Calculated properties

| Formula | Space group | Case | Method | Remark | Calculated band gap [eV] | observed |
|---|---|---|---|---|---|---|
| InGeP | P3m1 | -0.75% biaxial strain in the (0001) plane | B1WC | - | 0.9 | - |
| GeSeTe | Immm | at 1.5 gigapascals | LDA | - | 0.0 | - |
| Zr₃Ta₅N₈ | Amm2 | same cell size and shape as Ta₅Nb₃N₈ | HSE06 | - | 0.0 | - |
| Mg₃YTe₄ | Cmmm | - | SCAN | - | 0.0 | - |
| FePd₃Au | Cmcm | - | HSE06 | - | 0.0 | - |
| ordered Cd₀.₃₇₅Zn₀.₆₂₅Se₀.₅Te₀.₅ | R3m | - | BEEF-vdW | doubtful: the gap is so narrow that the bands may be crossed or inverted | 0.1 | - |
| Ag2MgSiSeTe3 | Cm | - | revPBE0 | - | 2.1 | - |
| wurtzite InSb | P63mc | -1.2% uniaxial strain along [0001] | LDA (VWN) | - | 0.0 | unstrained InSb (sphalerite, F-43m): band gap = 0.17 eV (300 K, direct) |
| ordered Ba₀.₅Sr₀.₅RuRh₂In₄ | P2/m | - | HSE06 | - | 0.0 | - |
| MnMoCo6Ga4 | I4/mmm | - | r²SCAN | - | 0.0 | - |
| AgZnNbO₄ | C2 | I4̄ ordering | TASK | - | 3.5 | - |
| Pb₄ZnS₄Te | I4/m | - | HSE06 | - | 1.0 | - |